Q: What does MACE-MPA-0 (machine-learned potential) give for monoclinic KInP2S7 (C2) ((010) in-plane biaxial strain of +3%, no out-of-plane cell relaxation)?
A: The strain energy is 6.326 meV atom⁻¹ and the average in-plane stress (tensile positive) is 1.194 GPa.

Task: estimate the MACE-MPA-0 (machine-learned potential) result for HfCo6Ge4Si2 (P-6m2) (+2% biaxial strain in the (11-20) plane, other dimensions held).
Answer: strain energy 14.02 meV atom⁻¹ and average in-plane stress (tensile positive) 8.225 GPa

Q: What does r2SCAN give for Cs2SnI6 (Fm-3m) (-3% biaxial strain in the (001) plane)?
A: The strain energy is 4.783 meV atom⁻¹ and the average in-plane stress (tensile positive) is -0.596 GPa.

Q: What does CHGNet 0.3.0+D3(BJ) (machine-learned potential) give for Cs2Ni2Cl3I3 (Cm) (+0.5% uniaxial strain along [001]) (remark: doubtful)?
A: The strain energy is 0.059 meV atom⁻¹ and the uniaxial stress (+ tensile, − compressive) is 0.121 GPa.

Task: estimate the PET-OMAD-S (machine-learned potential) result for hexagonal KYAg10 (P6/mmm) ([1-100] axis strained uniaxially by -0.8%).
Answer: strain energy 0.329 meV atom⁻¹ and uniaxial stress (+ tensile, − compressive) -0.650 GPa

Task: estimate the PET-MAD-S 1.6 (machine-learned potential) result for monoclinic PtPdF8 (C2) ([100] axis strained uniaxially by -0.5%).
Answer: strain energy 0.045 meV atom⁻¹ and uniaxial stress (+ tensile, − compressive) -0.222 GPa

Q: What does PBE give for rhombohedral aluminium sulfide (R-3c) ((0001) plane strained biaxially by +3%)?
A: The strain energy is 19.25 meV atom⁻¹ and the average in-plane stress (tensile positive) is 5.657 GPa.

Q: What does PET-OMat-S (machine-learned potential) give for cubic Rb3Bi ([111] axis strained uniaxially by +1.5%)?
A: The strain energy is 0.584 meV atom⁻¹ and the uniaxial stress (+ tensile, − compressive) is 0.254 GPa.